Within r²SCAN+rVV10, Zn₂Al₂PN₅ (space group Cc) is found to have a density of 4.60 g/cm³, an energy above competing phases of 13 meV/atom and a cohesive energy of 4.86 eV/atom.
NiV₂O₆ (space group P2₁/c) was studied in r2SCAN, where its largest atomic moment equals 1.55 μB, its magnetisation equals 0.00 T and its lead of parallel spins over the best other order equals -8 meV per magnetic atom.
B2 MnZn(110) (space group Pm3̄m) was studied in r2SCAN, where its work function equals 4.57 eV.
Within r²SCAN+rVV10, YTiNbMo₂O₁₂ (space group Cm) is found to have a magnetic moment of 0.00 μB/atom.
Within r²SCAN+rVV10, GaMoTe2 (space group P-1) is found to have a formation energy of -0.29 eV/atom.
Lu₅Cu₃O₁₂ (space group P1) was studied in r²SCAN+U, where its bulk modulus equals 158 GPa.
ScFeAl2 (space group Cmcm) was studied in r2SCAN, where its bulk modulus equals 97 GPa.
Cs₂AgSb(100) (space group Cmcm) was studied in r2SCAN, where its surface energy equals 0.17 J/m2.
Within r2SCAN, Pa₂GaAs (space group Cmcm) is found to have a shear modulus of 51 GPa and a Young's modulus of 130 GPa.
Within r²SCAN+U, CsSrFe₃O₆ (space group P2₁) is found to have a net moment per magnetic atom with spins free to turn of 0.00 μB.
Within r²SCAN+rVV10, Ag₂Mg₂O₃ (space group I4₁/amd) is found to have a volume of 13.9 Å³/atom.
Within HSE06, MoO₂F₂ (space group P6₃) is found to have a theoretical least direct gap of 5.15 eV.
Within r²SCAN+rVV10, CuCF₆ (space group P2₁) is found to have a volume of 11.8 Å³/atom.
Within r2SCAN, TlNdVN₃ (space group P4/nmm) (no spin) is found to have a density of 7.67 g/cm³ and a states at Fermi level of 0.094 per eV per atom.
Within r2SCAN, ZrRh₂Pt₅Al₄ (space group I4/mmm) is found to have a bulk modulus of 220 GPa.
Within r2SCAN, Al₄SiC₄ (space group P6₃mc) is found to have a shear modulus of 122 GPa and a Young's modulus of 292 GPa.
Li₂RuWO₆ (space group P1) was studied in r²SCAN+U, where its largest atomic moment equals 1.03 μB, its magnetisation equals 0.00 T and its lead of parallel spins over the best other order equals -1.7 meV per magnetic atom.
Within r2SCAN, LiMgCr₆GaC₃ (space group P2/m) is found to have a largest atomic moment of 1.95 μB, a magnetisation of 0.00 T and a size of the spin polarisation at Fermi level of 0.00 %.
Within r2SCAN, CoInSn₂ (space group P4/nmm) is found to have a density of 7.93 g/cm³, an energy above competing phases of 74 meV/atom, a cohesive energy of 3.34 eV/atom and a states at Fermi level of 0.64 per eV per atom.
Within r²SCAN+U, MgW2O6 (space group C2/m) (remark: the magnetic order is undecided) is found to have a magnetic moment of 0.22 μB/atom.
Within r2SCAN, Ti2AuGa (space group Pmmn) (no spin) is found to have a volume of 16.1 Å³/atom.
Within HSE06, Sr₃Sc₂O₆ (space group R3̄c) is found to have a theoretical least direct gap of 5.32 eV, a density of 4.76 g/cm³ and an energy above competing phases of 29 meV/atom.
Ta₂VO₇ (space group P2₁) was studied in r²SCAN+U+rVV10, where its density equals 7.74 g/cm³ and its energy above competing phases equals 31 meV/atom.
CuSnO₃ (space group Cc) was studied in r²SCAN+U, where its bulk modulus equals 182 GPa.
Within r²SCAN+rVV10, LaMg2AsS5 (space group P-1) is found to have a volume of 20.8 Å³/atom.
Within r²SCAN+rVV10, Hf₃O₅(O₂) (space group P2₁/c) is found to have a theoretical least direct gap of 4.35 eV.
CuRuS₃ (space group R3̄c) was studied in r²SCAN+rVV10, where its theoretical least direct gap equals 0.69 eV.
Co3In (space group P63/mmc) was studied in r2SCAN, where its magnetic moment equals 1.30 μB/atom.
Within r2SCAN, Y₄MnFe₃O₁₂ (space group P2₁/c) is found to have a magnetic moment of 0.00 μB/atom.
Within r²SCAN+U, Li₂CuFeRh₄O₉ (space group R3m) (remark: the magnetic order is undecided) is found to have a largest atomic moment of 3.62 μB and a magnetisation of 0.00 T.
Within r2SCAN, Mg₂Fe₁₃V₈O₃₂ (space group C2/m) is found to have a theoretical band gap of 0.19 eV.
Within r2SCAN, NaBaV2O5 (space group P4/mmm) is found to have a volume of 12.2 Å³/atom.